Simulation summary

| crystal | space group | case | method | result | experiment |
|---|---|---|---|---|---|
| Li₄Cr₂H₁₃ | C2/m | - | r²SCAN | atomic volume 8.0 Å³/atom | - |
| MgNi2(BO3)2 | Pnnm | bands: r2scan | constrained RPA (on r2SCAN's bands without spin) | U_cRPA (frontier d bands) 4.0 eV; Hund's exchange JH of the frontier d bands from constrained RPA 0.59 eV; cRPA U/W ratio of the frontier d bands 3.54; energy needed to transfer an electron from one ion to another, normalized by its orbitals' broadening from hopping 4.32 | - |
| Te4O11F2 | C2/c | - | r²SCAN | formation enthalpy -1.10 eV atom⁻¹ | - |
| ThO (thorium monoxide) | Fm3̄m | - | HSE06 | computed electronic band gap 0.00 eV | - |
| LiTiIrSn | F4̄3m | - | r²SCAN | magnetic moment per atom 0.00 μB/atom | - |
| Lu₂Sc₂Hf₃O₁₂ | P1̄ | - | GGA-PBE | D_calc 8.20 g/cm^3; decomposition energy (negative if stable) 11 meV/atom; cohesive energy Ec 7.36 eV atom⁻¹ | - |
| NiAlCrO₄ | P4₁22 | - | r2SCAN+U | shear modulus μ 103 GPa; modulus of elasticity in tension 268 GPa | - |
| Rb₂KCoF₆ | Fm3̄m | - | r²SCAN | D_calc 3.91 g/cm^3; decomposition energy (negative if stable) -34 meV/atom; cohesive energy Ec 4.01 eV atom⁻¹ | - |
| La₂NiReO₆ | R3̄ | - | r2SCAN+U+rVV10 | formation enthalpy -2.69 eV atom⁻¹ | - |
| RbTaO₃ (rubidium tantalate) | Pm3̄m | - | GGA-PBE | magnetic moment per atom 0.00 μB/atom | - |
| half-Heusler yttrium palladium bismuthide | F4̄3m | - | r²SCAN | formation enthalpy -1.05 eV atom⁻¹ | - |
| BaP₂N₄ | F4̄3m | - | DD-r2SCANH with spin-orbit coupling | computed electronic band gap 4.54 eV | - |
| Li2ZnGe | P63/mmc | - | GGA-PBE | D_calc 3.81 g/cm^3; decomposition energy (negative if stable) -37 meV/atom; cohesive energy Ec 2.36 eV atom⁻¹; DOS at EF 0.08 per eV per atom | Li2ZnGe (low-temperature β, Li2ZnSi type, P-3m1): density = 3.77 g/cm³ (X-ray density, X-ray diffraction) |
| MnPO₄ (manganic phosphate) | Cmcm | - | GGA-PBE | magnetic moment per atom 0.67 μB/atom | - |
| TiPd2 | Immm | - | r²SCAN | magnetic moment per atom 0.00 μB/atom | - |
| ZnMnS₂ | P4̄m2 | - | r²SCAN | largest site-resolved magnetic moment 4.12 μB; net magnetization 0.00 T; E(lowest non-FM order) − E(FM) -126 meV per magnetic atom | - |